Simulation summary

Calculations on Hf2TiPd4Sb4 [I-42m] with r²SCAN shifted to the HSE06 gap yield a refractive index at 589 nm (across c) of 4.94 and a refractive index at 589 nm (along c) of 5.79.

Calculations on V2MoRu3 [P4/mmm] with r²SCAN yield an elastic constant (C11) of 397 GPa, an elastic constant (C12) of 174 GPa, an elastic constant (C13) of 225 GPa, an elastic constant (C33) of 372 GPa, an elastic constant (C44) of 106 GPa and an elastic constant (C66) of 98.5 GPa.

Calculations on Rb2PbHg2Te4 [C2/m] with r²SCAN+rVV10 yield a formation energy of -0.7 eV/atom.

Calculations on Mn5Cr3O16 [Cm] with r²SCAN+U yield a net magnetic moment of 0.9 μB/atom.

With r²SCAN, we obtain for Na2Cu2US4 [C2/m] a nearest neighbours (Cu–S) of 2.31 Å, a nearest neighbours (U–S) of 2.70 Å and a nearest neighbours (Na–S) of 2.91 Å.

Calculations on CoNiPd2As2 [Ibam] with r²SCAN yield a calculated band gap of 0.0 eV.

Calculations on Na3Cr(PO4)2 [C2/m] with r²SCAN+U shifted to the HSE06 gap yield a refractive index at long wavelengths of 1.66, an electronic permittivity of 2.75, a refractive index at 589 nm of 1.68, a birefringence at long wavelengths of 0.019, a birefringence at 589 nm of 0.022 and a Abbe number of 50.

With r²SCAN, we obtain for HfNiCuAl [P-3m1] a wavelength (dip in reflectance) of 650 nm and a reflectance (dip in reflectance) of 44 %.

With r²SCAN, we obtain for LaNiSiH [P4/nmm] a permittivity at 633 nm (ε1) of 5.4 and a permittivity at 633 nm (ε2) of 18.

Calculations on C15H8OCl4 [P1] with r²SCAN+rVV10 yield a mean electron effective mass of 5.50 m_e.

Calculations on C14H13BrN2PdS [P-1] with r²SCAN+rVV10 shifted to the HSE06 gap yield a refractive index at 589 nm (at 25° from a) of 1.72, a refractive index at 589 nm (at 25° from b) of 2.31 and a refractive index at 589 nm (at 40° from c) of 3.00.

With r²SCAN+rVV10, we obtain for Li3PaI7 [Cm] an electron density of states mass of 11 m_e, an effective density of conduction states at 300 K of 9.1e+20 per cm³, a distance to the next conduction band of its spin of 0.01 eV, a hole density of states mass of 19 m_e, an effective density of valence states at 300 K of 2.1e+21 per cm³ and a distance to the next valence band of its spin of 1.15 eV.